DFT results

crystal; symmetry; theory; result
Y₅PdZn₄; #123; r2SCAN; "ωp 3.70 eV; root mean square (RMS) electron velocity on the Fermi surface 3.87 ×10⁵ m/s; resistivity–mean free path product (ρλ) 15.1 ×10⁻¹⁶ Ω m²; smallest intraband plasma frequency 2.95 eV; ħω_p (max) 4.02 eV; electrical resistivity times electron mean free path (ρ·λ) for transport along the best axis 13.2 ×10⁻¹⁶ Ω m²"
Mg₂Ni₃Ga; #166; r2SCAN; "ωp 3.82 eV; root mean square (RMS) electron velocity on the Fermi surface 4.55 ×10⁵ m/s; resistivity–mean free path product (ρλ) 15.8 ×10⁻¹⁶ Ω m²; smallest intraband plasma frequency 3.21 eV; ħω_p (max) 4.82 eV; electrical resistivity times electron mean free path (ρ·λ) for transport along the best axis 10.2 ×10⁻¹⁶ Ω m²"
SrCaAgIn; #216; r2SCAN; "ωp 4.92 eV; root mean square (RMS) electron velocity on the Fermi surface 6.32 ×10⁵ m/s; resistivity–mean free path product (ρλ) 13.5 ×10⁻¹⁶ Ω m²"
La12Co5Ru; C2/m; r2SCAN+rVV10; "ωp 2.85 eV; root mean square (RMS) electron velocity on the Fermi surface 3.09 ×10⁵ m/s; resistivity–mean free path product (ρλ) 20.2 ×10⁻¹⁶ Ω m²; smallest intraband plasma frequency 2.32 eV; ħω_p (max) 3.15 eV; electrical resistivity times electron mean free path (ρ·λ) for transport along the best axis 16.9 ×10⁻¹⁶ Ω m²"
SrAuGe; #47; r2SCAN; "ωp 4.13 eV; root mean square (RMS) electron velocity on the Fermi surface 6.11 ×10⁵ m/s; resistivity–mean free path product (ρλ) 19.3 ×10⁻¹⁶ Ω m²; smallest intraband plasma frequency 3.28 eV; ħω_p (max) 4.59 eV; electrical resistivity times electron mean free path (ρ·λ) for transport along the best axis 16.7 ×10⁻¹⁶ Ω m²"
TiPtCuAu; I-4m2; r2SCAN; "ωp 2.05 eV; root mean square (RMS) electron velocity on the Fermi surface 2.67 ×10⁵ m/s; resistivity–mean free path product (ρλ) 41.8 ×10⁻¹⁶ Ω m²; smallest intraband plasma frequency 1.17 eV; ħω_p (max) 2.37 eV; electrical resistivity times electron mean free path (ρ·λ) for transport along the best axis 33.9 ×10⁻¹⁶ Ω m²"
La₃Pd₆Ag₂; #229; r2SCAN; "ωp 1.66 eV; root mean square (RMS) electron velocity on the Fermi surface 3.51 ×10⁵ m/s; resistivity–mean free path product (ρλ) 68.7 ×10⁻¹⁶ Ω m²"
Ni₂GeSe₃; #44; r2SCAN; "ωp 2.80 eV; root mean square (RMS) electron velocity on the Fermi surface 3.27 ×10⁵ m/s; resistivity–mean free path product (ρλ) 22.1 ×10⁻¹⁶ Ω m²; smallest intraband plasma frequency 2.17 eV; ħω_p (max) 3.53 eV; electrical resistivity times electron mean free path (ρ·λ) for transport along the best axis 14.7 ×10⁻¹⁶ Ω m²"
Y₂Mg₂Zn₁₅; #166; r2SCAN; "ωp 4.19 eV; root mean square (RMS) electron velocity on the Fermi surface 6.89 ×10⁵ m/s; resistivity–mean free path product (ρλ) 20.4 ×10⁻¹⁶ Ω m²; smallest intraband plasma frequency 4.07 eV; ħω_p (max) 4.41 eV; electrical resistivity times electron mean free path (ρ·λ) for transport along the best axis 19.2 ×10⁻¹⁶ Ω m²"
Y₅Ni₂Pt; #140; r2SCAN; "ωp 1.77 eV; root mean square (RMS) electron velocity on the Fermi surface 1.67 ×10⁵ m/s; resistivity–mean free path product (ρλ) 29.3 ×10⁻¹⁶ Ω m²; smallest intraband plasma frequency 1.65 eV; ħω_p (max) 2.01 eV; electrical resistivity times electron mean free path (ρ·λ) for transport along the best axis 23.9 ×10⁻¹⁶ Ω m²"
BaSrAuGa; #38; r2SCAN; "ωp 3.07 eV; root mean square (RMS) electron velocity on the Fermi surface 3.86 ×10⁵ m/s; resistivity–mean free path product (ρλ) 23.0 ×10⁻¹⁶ Ω m²; smallest intraband plasma frequency 1.80 eV; ħω_p (max) 4.12 eV; electrical resistivity times electron mean free path (ρ·λ) for transport along the best axis 15.1 ×10⁻¹⁶ Ω m²"
ScHf3C4; P2/c; r2SCAN; "ωp 4.90 eV; root mean square (RMS) electron velocity on the Fermi surface 6.46 ×10⁵ m/s; resistivity–mean free path product (ρλ) 13.7 ×10⁻¹⁶ Ω m²; smallest intraband plasma frequency 4.84 eV; ħω_p (max) 5.00 eV; electrical resistivity times electron mean free path (ρ·λ) for transport along the best axis 13.4 ×10⁻¹⁶ Ω m²"
Sc2MgCu2; P4/mbm; r2SCAN; "ωp 3.90 eV; root mean square (RMS) electron velocity on the Fermi surface 3.13 ×10⁵ m/s; resistivity–mean free path product (ρλ) 11.4 ×10⁻¹⁶ Ω m²; smallest intraband plasma frequency 3.41 eV; ħω_p (max) 4.72 eV; electrical resistivity times electron mean free path (ρ·λ) for transport along the best axis 8.17 ×10⁻¹⁶ Ω m²"
YCo2NiB; P4/mmm; r2SCAN; "ωp 1.73 eV; root mean square (RMS) electron velocity on the Fermi surface 3.16 ×10⁵ m/s; resistivity–mean free path product (ρλ) 56.9 ×10⁻¹⁶ Ω m²; smallest intraband plasma frequency 1.70 eV; ħω_p (max) 1.79 eV; electrical resistivity times electron mean free path (ρ·λ) for transport along the best axis 50.7 ×10⁻¹⁶ Ω m²"
AuGaGe; #186; r2SCAN; "ωp 4.46 eV; root mean square (RMS) electron velocity on the Fermi surface 8.12 ×10⁵ m/s; resistivity–mean free path product (ρλ) 20.6 ×10⁻¹⁶ Ω m²; smallest intraband plasma frequency 3.28 eV; ħω_p (max) 4.95 eV; electrical resistivity times electron mean free path (ρ·λ) for transport along the best axis 17.3 ×10⁻¹⁶ Ω m²"
BaCuIn₂Sn; #107; r2SCAN; "ωp 4.42 eV; root mean square (RMS) electron velocity on the Fermi surface 7.43 ×10⁵ m/s; resistivity–mean free path product (ρλ) 20.1 ×10⁻¹⁶ Ω m²; smallest intraband plasma frequency 3.23 eV; ħω_p (max) 4.91 eV; electrical resistivity times electron mean free path (ρ·λ) for transport along the best axis 17.2 ×10⁻¹⁶ Ω m²"
Ba₅SbP₂; #140; r2SCAN+rVV10; "ωp 0.52 eV; root mean square (RMS) electron velocity on the Fermi surface 2.19 ×10⁵ m/s; resistivity–mean free path product (ρλ) 424 ×10⁻¹⁶ Ω m²; smallest intraband plasma frequency 0.44 eV; ħω_p (max) 0.55 eV; electrical resistivity times electron mean free path (ρ·λ) for transport along the best axis 387 ×10⁻¹⁶ Ω m²"
K₂AgPbF₆; #14; r2SCAN; "ωp 2.14 eV; root mean square (RMS) electron velocity on the Fermi surface 4.12 ×10⁵ m/s; resistivity–mean free path product (ρλ) 44.3 ×10⁻¹⁶ Ω m²; smallest intraband plasma frequency 2.09 eV; ħω_p (max) 2.19 eV; electrical resistivity times electron mean free path (ρ·λ) for transport along the best axis 42.6 ×10⁻¹⁶ Ω m²"
Sc₂Cu₃; #43; r2SCAN; "ωp 2.94 eV; root mean square (RMS) electron velocity on the Fermi surface 2.58 ×10⁵ m/s; resistivity–mean free path product (ρλ) 16.0 ×10⁻¹⁶ Ω m²; smallest intraband plasma frequency 2.79 eV; ħω_p (max) 3.03 eV; electrical resistivity times electron mean free path (ρ·λ) for transport along the best axis 14.0 ×10⁻¹⁶ Ω m²"
ScZr₂Ru₄Ga; #166; r2SCAN; "ωp 4.11 eV; root mean square (RMS) electron velocity on the Fermi surface 4.74 ×10⁵ m/s; resistivity–mean free path product (ρλ) 14.8 ×10⁻¹⁶ Ω m²; smallest intraband plasma frequency 4.02 eV; ħω_p (max) 4.27 eV; electrical resistivity times electron mean free path (ρ·λ) for transport along the best axis 13.8 ×10⁻¹⁶ Ω m²"
Sr₂Cu₃Si₂; #12; r2SCAN; "ωp 3.89 eV; root mean square (RMS) electron velocity on the Fermi surface 5.11 ×10⁵ m/s; resistivity–mean free path product (ρλ) 17.9 ×10⁻¹⁶ Ω m²; smallest intraband plasma frequency 2.86 eV; ħω_p (max) 4.99 eV; electrical resistivity times electron mean free path (ρ·λ) for transport along the best axis 11.9 ×10⁻¹⁶ Ω m²"
Fe2CoPdN; P4/mmm; r2SCAN; "ωp 3.39 eV; root mean square (RMS) electron velocity on the Fermi surface 3.06 ×10⁵ m/s; resistivity–mean free path product (ρλ) 14.5 ×10⁻¹⁶ Ω m²; smallest intraband plasma frequency 3.26 eV; ħω_p (max) 3.45 eV; electrical resistivity times electron mean free path (ρ·λ) for transport along the best axis 13.8 ×10⁻¹⁶ Ω m²"
BiUTe; #129; r2SCAN+rVV10; "ωp 3.98 eV; root mean square (RMS) electron velocity on the Fermi surface 5.60 ×10⁵ m/s; resistivity–mean free path product (ρλ) 30.2 ×10⁻¹⁶ Ω m²; smallest intraband plasma frequency 0.65 eV; ħω_p (max) 4.85 eV; electrical resistivity times electron mean free path (ρ·λ) for transport along the best axis 21.4 ×10⁻¹⁶ Ω m²"
Zr₄CoBi; #11; r2SCAN; "ωp 1.78 eV; root mean square (RMS) electron velocity on the Fermi surface 1.77 ×10⁵ m/s; resistivity–mean free path product (ρλ) 31.0 ×10⁻¹⁶ Ω m²; smallest intraband plasma frequency 1.41 eV; ħω_p (max) 2.17 eV; electrical resistivity times electron mean free path (ρ·λ) for transport along the best axis 23.8 ×10⁻¹⁶ Ω m²"